DFT results

Q: What does LC-ωPBE-D3(BJ)/SMD//B3LYP-D4 give for the H3PO4 pathway for Si–O cleavage of the SiO_xN_y model cluster Si(NHSiH3)2(OH)-OSiH3 in water (associative attack at 1 molar etchant, with 3 more water molecules included explicitly) (remark: this method missed its lab check; the change with temperature is unreliable)?
A: The lg(k/s⁻¹) per bond from Eyring theory at 80 °C and c(etchant) = 1 mol/L is 2.6 and the lg(k/s⁻¹) per bond from Eyring theory at 160 °C and c(etchant) = 1 mol/L is 2.2.

Task: estimate the PBE0-D3(BJ)/SMD//B3LYP-D4 result for the H2O2-induced oxidation in water of the Si–Ge linkage in a Si(GeH3)3–GeH3 cluster representing SiGe (1 M etchant, +3 explicit H2O, multi-step oxidation) (remark: this method missed its lab check; the change with temperature is unreliable; ωB97M-V's barriers for Ge and SiGe are far above those from measured etch rates).
Answer: lg(k/s⁻¹) per bond from Eyring theory at 80 °C and c(etchant) = 1 mol/L -7.7

Q: What does ωB97M-V/C-PCM//B3LYP-D4 give for the aqueous oxidation of the Si-Si bond of Si(OSiH3)3-SiH3 (a cluster model of silicon under its native oxide) by peracetic acid (1 M etchant, +3 explicit H2O, multi-step oxidation) (remark: this method missed its lab check; the change with temperature is unreliable)?
A: The lg(k/s⁻¹) per bond from Eyring theory at 80 °C and c(etchant) = 1 mol/L is -3.3.

Task: estimate the ωB97M-V/C-PCM//B3LYP-D4 result for hydrolysis of the Zr–N bond by liquid water in the Zr(OH)3-NHZr(OH)3 cluster model of an oxidized zirconium nitride surface (extra explicit H2O: 3, medium: pure water, reaction: hydrolysis) (remark: this method missed its lab check; the change with temperature is unreliable; rough, as its top isn't a saddle; the metal has fewer neighbors than in many solids, so may react far more easily than its film; the metal may hold too few waters; ωB97M-V's barriers on metals are below measured ones; forms with a further bridge, which can be much lower, were left out).
Answer: log10 of the Eyring rate constant per bond (s⁻¹) in pure water at 80 °C 6.9 and log10 of the Eyring rate constant per bond (s⁻¹) in pure water at 160 °C 8.2